At the DFT-LDA level, Zr substituting for Sc in ScCu2Si2 (I4/mmm) (1 in 5) shows a density of states within about 0.4 eV of the Fermi level of 0.246 states/eV per atom. According to DFT-LDA, the point defect Ga_In in Bi2Te3-type In2Te3 (1 of 14 replaced) has a density of states within about 0.4 eV of the Fermi level of 0.403 states/eV per atom. At the MVS level, In4N2PSb (Amm2) shows a density of states within about 0.4 eV of the Fermi level of 0.131 states/eV per atom. According to r2SCAN meta-GGA, Co3 Cu1 S4 Y8 (Cm, No. 8) has a density of states within about 0.4 eV of the Fermi level of 0.631 states/eV per atom and an energy of mixing from Y2CuS and Y2CoS in the Cmcm structure of 38.93 meV/atom. At the HSEsol level, the point defect Al_Si (site 4 of 5) in C8 Si5 Ta3 (Pm, No. 6) (1 of 10 replaced) shows a density of states within about 0.4 eV of the Fermi level of 0.285 states/eV per atom. According to HSE06 hybrid DFT, Au1 Y2 (Pnma, No. 62) has a density of states within about 0.4 eV of the Fermi level of 0.649 states/eV per atom. According to HSE06 hybrid DFT, the point defect Ge_Si in Ba2 Ga3 Si1 (Fmmm, No. 69) (1 of 4 replaced) has a density of states within about 0.4 eV of the Fermi level of 0.333 states/eV per atom. At the HSE06 hybrid DFT level, the point defect C_i^0 in Ni6 P4 Sc1 (P-6m2, No. 187) (33-atom simulation cell) shows a density of states within about 0.4 eV of the Fermi level of 0.268 states/eV per atom. At the HISS level, ordered Hf2.5Ti0.5Rh4In (P2/m, No. 10) shows a density of states within about 0.4 eV of the Fermi level of 0.450 states/eV per atom. According to r2SCAN meta-GGA, Ca2Pt4AgGa3 (P-4m2) has a density of states within about 0.4 eV of the Fermi level of 0.344 states/eV per atom. At the r2SCAN meta-GGA level, Ba2Sc2Sb2P (I4/mmm) shows a density of states within about 0.4 eV of the Fermi level of 0.810 states/eV per atom. At the HSE06 hybrid DFT level, the point defect V_Ca^0 (3-fold site) in Bi3 Ca5 (P63/mcm, No. 193) (32-atom simulation cell) shows a density of states within about 0.4 eV of the Fermi level of 0.162 states/eV per atom.